Computed values

Crystal & Symmetry & Functional & Magnetic moment per atom [μB per atom] \\
\hline
orthorhombic beryllium aluminum vanadium oxide (BeAlVO$_{4}$) & Pnma, no. 62 & r2SCAN+U & 0.00 \\
orthorhombic barium nickel arsenide (Ba$_{2}$NiAs$_{2}$) & Cmce, no. 64 & r²SCAN & 0.00 \\